DFT results

trigonal CaBeAlCN in #156 / TASK / calculated direct–fundamental bandgap difference (TASK) 1.32 eV